Calculated properties

| Formula | Space group | Method | Bulk elastic modulus [GPa] |
|---|---|---|---|
| In12 Sn3 Zr5 | I4/m, tetragonal | r²SCAN | 86 |